Simulation summary

| Crystal | Theory | Remark | dTS(Ru-N), breaking bond [angstrom] | net adsorbate charge at the transition state from Bader analysis [e] | ZPE correction to the forward barrier [eV] |
|---|---|---|---|---|---|
| surface reaction Ru(CH3NC(CH3)NCH2)(ads) → Ru(ads) + CH3NC(CH3)NCH2(ads) on RuAl(110), Al/Ru-terminated | rev-vdW-DF2 | the saddle has no imaginary mode on a rigid slab | 2.65 | -1.50 | 0.04 |